Simulation summary

| compound | space group | functional | average DOS within approximately ±0.2 eV of the Fermi level [states/eV per atom] | mean Fermi velocity ⟨v_F⟩ [10⁵ m/s] |
|---|---|---|---|---|
| indium | Pm-3m, No. 221 | LDA | 0.513 | 14.02 |